With DFT (PBEsol), we obtain for Sn2HfO4 in P42/mbc an average electron effective mass of 0.45 m0.
With HSE06 hybrid DFT, we obtain for strontium thioaluminate in No. 97 a minimum optical phonon frequency ω_min at the Γ point (imaginary modes negative) of 61.27 1/cm.
Calculations on In2B2AsP3 in No. 6 with DFT (PBEsol) yield a bulk modulus of 91 GPa.
Calculations on NiAg5 in Cmmm (+1.5% biaxial strain in the (001) plane, other dimensions held) with DFT (PBEsol) yield a minimum optical phonon frequency ω_min at the Γ point (imaginary modes negative) of 90.18 1/cm.
Calculations on Y3NO3 in No. 166 with PET-OMAD-S (machine-learned potential) yield a cell volume per atom of 15.4 Å³/atom.
Calculations on the lanthanum aluminum selenide La2Al2Se in No. 166 with DFT (PBEsol) yield a cell volume per atom of 25.8 Å³/atom.
Calculations on Ca4AsSbO in No. 107 (-0.8% biaxial strain in the (100) plane) with HSE06 hybrid DFT yield a unit-cell edge length c of 16.03 Å, a crystallographic density D_x of 3.671 g/cm3, an average nearest-neighbor distance ⟨d_NN⟩ of 2.612 Å, a minimum distance from Sb to its nearest neighbors of 3.159 Å, a longest center-to-vertex distance in the Sb coordination polyhedron of 3.314 Å and a strain perpendicular to the (100) plane of 0.386 %.
With vdW-DF3-opt2, we obtain for TiIrRhPt in Pmmm a heat of formation of -0.79 eV/atom.
Calculations on CdAg2GeS4 in No. 121 (+2% uniaxial strain along [100]) with PBEsol+D3(BJ) yield a cell volume per atom of 22.0 Å³/atom.
With DFT (PBEsol), we obtain for the Ba-Sr-Mg compound BaSr2Mg in No. 99 a Debye temperature from elastic constants of 154.8 K.
Calculations on the scandium aluminum nitride ScAlN2 in No. 141 with optPBE-vdW yield a cell volume per atom of 10.2 Å³/atom.
Calculations on Ni2LaPC in No. 63 with r2SCAN meta-GGA yield a crystallographic density D_x of 7.033 g/cm3, an average nearest-neighbor distance ⟨d_NN⟩ of 2.110 Å, a unit-cell parameter a of 3.828 Å, a lattice parameter b of 10.82 Å, a unit-cell edge length c of 6.824 Å and a ⟨d_NN⟩ (C site, 2-fold coordination) of 1.873 Å.
Calculations on the barium lanthanum telluride BaLaTe2 in No. 166 (-1% biaxial strain in the (0001) plane) with r2SCAN meta-GGA yield a strain perpendicular to the (0001) plane of 1.088 %.
With AM05, we obtain for the strontium molybdenum fluoride SrMoF6 in No. 149 (+1.6% biaxial strain in the (11-20) plane) a net magnetic moment μ of 0.25 μB per atom.
With r2SCAN+D3(BJ), we obtain for Ga2In2S3Se in No. 160 a computed bandgap of 1.27 eV.
Calculations on the aluminum tin telluride AlSnTe3 in No. 162 (-1% biaxial strain in the (0001) plane) with DFT-LDA yield a computed direct gap E_g,dir of 0.624 eV.
Calculations on the barium osmium oxide BaOs2O6 in No. 162 with DFT (PBEsol) yield a heat of formation of -1.54 eV/atom.
Calculations on the magnesium cadmium zinc telluride MgCdZn3Te5 in No. 44 with DFT (PBEsol) (remark: doubtful) yield an orientationally averaged electronic relative permittivity ε_r,∞ of 8.226, a lattice thermal conductivity at room temperature, averaged over x, y and z of 5.271 W/(m K), a direction-averaged lattice contribution to the thermal conductivity at room temperature with every element isotopically pure of 5.396 W/(m K) and a mean long-wavelength refractive index of 2.868.
With r2SCAN meta-GGA, we obtain for the Rh-Sn-Pb compound Rh10SnPb in No. 12 (-2% uniaxial strain along [100]) a minimum optical phonon frequency ω_min at the Γ point (imaginary modes negative) of 67.45 1/cm.
With HSE12, we obtain for the Mg-Zr-Al compound Mg2Zr2Al in No. 139 (remark: without LO-TO splitting) a highest-frequency Γ mode without LO–TO splitting of 316 1/cm.
Calculations on ZrSSe in No. 164 (on the lattice of PtSSe) with r2SCAN+D3(BJ) yield an average DOS within approximately ±0.2 eV of the Fermi level of 0.125 states/eV per atom.
With HSE12s, we obtain for the tantalum aluminum boride TaAlB4 in No. 191 a minimum optical phonon frequency ω_min at the Γ point (imaginary modes negative) of 156.8 1/cm.
With r2SCAN meta-GGA, we obtain for the Hf-Nb-Pd compound HfNb5Pd2 in No. 71 (+2% biaxial strain in the (100) plane, other dimensions held) a minimum optical phonon frequency ω_min at the Γ point (imaginary modes negative) of 54.37 1/cm.
Calculations on Na3SbS4 in P-43m with optB88-vdW (remark: doubtful) yield an average electron effective mass of 0.52 m0.